At the r2SCAN on r2SCAN+rVV10 geometries level, intact adsorbed HfF4 on clean Ru(0001) (coverage 0.99 per nm²) shows a work function of the adsorbate-covered surface of 5.45 eV.
At the r2SCAN on r2SCAN+rVV10 geometries level, reacted Si(nPr)Cl3 (split into C3H7Cl2Si (on Ti) and Cl (on Ti)) on bare TiN(100) (coverage 0.86 per nm²) (remark: other products may be lower) shows a work function of the adsorbate-covered surface of 3.80 eV.
According to r2SCAN on r2SCAN+rVV10 geometries, the adsorbed product of the step RuCp2 → Ru(C5H5)* + C5H5* on clean Cu(111) (coverage 1.14 per nm²) (remark: the product may have lower forms) has a work function of the adsorbate-covered surface of 3.80 eV.
According to r2SCAN on r2SCAN+rVV10 geometries, reacted SiH3(NMe2) (split into C2H6NSi (on Rh) and 3 × H (on Rh)) on clean Rh(111) (coverage 1.01 per nm²) (remark: other products may be lower) has a work function of the adsorbate-covered surface of 4.25 eV.
According to r2SCAN on r2SCAN+rVV10 geometries, the adsorbed product of the step AlMe* → Al* + Me* (earlier: AlMe3 monomer dissociates at its bond to Me, then the fragment gives Me to the face) on clean Mo(110) (coverage 0.89 per nm²) (remark: the product may have lower forms) has a work function of the adsorbate-covered surface of 3.87 eV.
At the r2SCAN on r2SCAN+rVV10 geometries level, reacted Si(nPr)Cl3 (split into C3H7Si (on W) and 3 × Cl (on W)) on clean W(110) (coverage 0.88 per nm²) (remark: other products may be lower) shows a work function of the adsorbate-covered surface of 4.19 eV.
According to r2SCAN on r2SCAN+rVV10 geometries, intact adsorbed BF3 on 0.25 ML O(fcc)/Ir(111)-(2×2) (coverage 0.98 per nm²) (remark: a bond of the surface opens) has a work function of the adsorbate-covered surface of 6.72 eV.
At the r2SCAN on r2SCAN+rVV10 geometries level, intact adsorbed HCOOH on clean (010)-oriented NiSi surface (Pnma convention, b shorter than a and c) (coverage 0.89 per nm²) (remark: the thin slab distorts; the surface is metastable, as it has a lower form) shows a work function of the adsorbate-covered surface of 4.54 eV.